{"formula": "orthorhombic Mn3O2Te (013) surface", "sg": "#72", "xc": "r²SCAN", "specific surface energy [J/m²]": 0.31}
{"formula": "hexagonal Mo2Ga2C", "sg": "#194", "xc": "r²SCAN", "cell volume per atom [Å³ per atom]": 14.4}
{"formula": "monoclinic MnScTiO5", "sg": "#11", "xc": "r2SCAN+U", "E_f [eV/atom]": -3.09}
{"formula": "orthorhombic BaLaMnF7", "sg": "#33", "xc": "r2SCAN+U", "cell volume per atom [Å³ per atom]": 14.5}
{"formula": "tetragonal Cu2Hg2SiSe5", "sg": "#81", "xc": "PET-MAD, harmonic, on a structure that the potential relaxed and DFT didn't", "lowest Γ-point optical phonon frequency from a machine-learned potential (negative if imaginary) [cm⁻¹]": 10, "highest zone-centre mode wavenumber from an ML force field neglecting LO/TO splitting [cm⁻¹]": 394, "lowest phonon frequency at cell-doubling wavevectors from a machine-learning potential (negative if imaginary) [cm⁻¹]": 6, "imaginary soft-mode frequency from an ML potential (most negative value, 0 if none) [cm⁻¹]": 0, "highest phonon wavenumber calculated with a machine-learning force field [cm⁻¹]": 403, "first moment of the normalised phonon DOS from a machine-learned potential [cm⁻¹]": 144}
{"formula": "Sc2WTe5", "sg": "P1", "xc": "r2SCAN+rVV10", "E_f [eV/atom]": -0.90}
{"formula": "triclinic HgC4F6", "sg": "#2", "xc": "HSE", "theoretical band gap [eV]": 4.98}
{"formula": "rhombohedral Nb3O", "sg": "#167", "xc": "r²SCAN", "cell volume per atom [Å³ per atom]": 14.9}